Computed values

Within MS0, the Mg2LaAs2(10-11) surface [P-3m1] (t_film = 10.0 Å) is found to have a density of states within about 0.2 eV of the Fermi energy of 0.426 states/eV per atom.
Within r2SCAN, the TaCoNiSi3(11-20) surface [R3m] (t_film = 5.8 Å) is found to have a density of states within about 0.2 eV of the Fermi energy of 0.377 states/eV per atom.